When MgZn3Se3Te (Cm) is calculated with PBEsol+D3, the computed Eg is 1.29 eV.

When tin germanide (SnGe) (C2/m) is calculated with HSEsol, the density of electronic states g(E) within roughly 0.2 eV on either side of the Fermi level is 0.380 states/eV per atom and the average electron speed at the Fermi level is 10.41 10⁵ m/s.

When cesium indium tungsten oxide (CsInW2O8) (P-3m1) (-1% equibiaxial strain in (10-10)) is calculated with r2SCAN meta-GGA, the lattice constant c is 8.040 Å, the theoretical density is 5.112 g cm⁻³, the mean nearest-neighbour distance is 1.917 Å, the minimum distance from In to its nearest neighbors is 2.125 Å, the maximum distance from In to its first-shell neighbors is 2.131 Å and the lattice strain Δd/d0 of the (10-10) planes is 0.628 %.

We ran r2SCAN+rVV10 on Rb2GeF4Br2 (I4/mmm) and found that its mean atomic volume is 24.1 Å³ per atom.

We ran rev-vdW-DF2 on SrCaI4 (P2/m) (-1% biaxial strain in the (100) plane) and found that its E(ε) − E(0) is 0.827 meV/atom and its average of the two in-plane principal stresses (tension taken as positive) is -0.312 GPa.

When CsCuO2 (Cmcm) is calculated with r2SCAN meta-GGA (remark: without LO-TO splitting), the highest Γ-point phonon frequency is 680 1/cm.

When ZrSn2S4Se2 (Cm) (ε_biax = +1.5% in the (010) plane, all other strains zero) is calculated with r2SCAN50, the computed Eg is 3.31 eV.

We ran HSE06 hybrid DFT on Ru7Co intermetallic (Fm-3m) and found that its bulk modulus is 346 GPa.